potassium tin arsenide K2SnAs2 (space group Ibam), -0.8% uniaxial deformation along [010] | hybrid DFT (HSE06) | calculated smallest direct gap: 1.791 eV | E_strained − E_unstrained: 0.181 meV per atom | σ (uniaxial, tension positive): -0.200 GPa
Ruddlesden-Popper SnBa2O4 (space group I4/mmm), +1% uniaxial deformation along [110] | DFT (LDA) | calculated smallest direct gap: 2.891 eV